{"compound": "the aqueous cleavage of the Si-Sb bond of SiH2(OH)-SbH2 (a cluster model of antimony-doped silicon) by F⁻", "system": "3 further explicit waters, etchant at 1 mol/L, associative path", "method": "PBE0-D3(BJ)/SMD//B3LYP-D4", "remark": "this method missed its lab check", "Gibbs energy of the product complex relative to the separated reactants (25 °C) [kJ/mol]": -22.0}
{"compound": "a-InGaZnO (In:Ga:Zn = 1:1:2)", "system": "O atom (neighbours Zn at 1.88 Å (which has 3 O), Zn at 2.02 Å (4 O), In at 2.18 Å (5 O), Zn at 2.19 Å (4 O); 2.6 Å from the defect) at an O vacancy (charge +1; the missing O was bonded to 2 In and 2 Zn; nearest metals In at 2.0 Å, Zn at 2.0 Å, In at 2.5 Å, Zn at 2.6 Å and Zn at 3.5 Å)", "method": "r²SCAN", "remark": "a learned potential made the glass; this form is never the stable one in HSE06", "net s spin on the atom (in its PAW sphere) [electrons]": 0.003, "net p spin on the atom (in its PAW sphere) [electrons]": 0.040}